Q: What does rev-vdW-DF2 give for the band of the Ge-Si stretch of SiH2 bonded to C and Ge (mixed with the motion of the slab's own bonds; one mode per cell) at the reacting site after the step SiH3CH3(g) → SiH2CH3* + H* (at the two atoms of one dimer (bare Si and bare Ge)) on silicon (001) (clean, 2x1 reconstruction) (lateral cell size 2.4 nm²) (remark: the product may have lower forms)?
A: The ν̃_harm is 341 cm⁻¹.

Q: What does r²SCAN+rVV10 give for the band of the symmetric Hf-O stretch of O bonded to two Hf (mixed with the skeletal bend at Hf bonded to three Cl and two O; one mode per cell) at the reacting site after the step Hf-O-H* + HfCl4 → Hf-O-HfCl3* + HCl (earlier: HfCl4 binds at O-H and loses Cl as HCl, then H2O replaces the grafted group's Cl with OH, releasing HCl (three times)) on α-cristobalite SiO2(101) with 4.9 single silanols per nm² (1.6 nm² cell) (remark: such values missed their lab check in r2SCAN+rVV10; the product may have lower forms; less sure, as it couples to atoms that were held)?
A: The ν̃_harm is 629 cm⁻¹.

Task: estimate the HSE06 at r²SCAN's lattice result for C on Si's site next to Ge on Si's site in β-Si3N4 (P63/m) (charge -2, C1 symmetry, local vibrational mode: the 2nd highest of 2 found about its light atoms, mostly of atoms other than the defect's C, in a phonon gap) (remark: its lab check passed, but had no case like this; further local modes may be missing; may lie within the host's longitudinal optical band).
Answer: ν_harm 766 cm⁻¹

Task: estimate the RPBE at r²SCAN's lattice result for a complex of a N interstitial defect and a N interstitial defect (N_i–N_i) in 4H-SiC (4H polytype, charge -2, Cs symmetry, local vibrational mode: the 2nd highest of 6 found about its light atoms, mainly a stretch of C-N) (remark: further local modes may be missing).
Answer: ν_harm 1126 cm⁻¹

Q: What does r²SCAN+rVV10 give for the band of the O-H stretch of hydrogen-bonded OH bonded to two Hf (the 3rd highest in wavenumber of 3 such; one mode per cell) at the reacting site after the step (O)2HfCl2* + H2O → (O)2HfCl(OH)* + HCl (earlier: HfCl4 binds at O-H and loses Cl as HCl, then the grafted group loses Cl as HCl to another O-H) on HfO2(-111) (monoclinic, hydroxylated, terminal OH 2.3/nm², bridging OH 2.3/nm²) (lateral cell size 1.3 nm²) (remark: such values missed their lab check in r2SCAN+rVV10; the product may have lower forms)?
A: The ν̃_harm is 3115 cm⁻¹ and the harmonic wavenumber with deuterium substituted for hydrogen is 2272 cm⁻¹.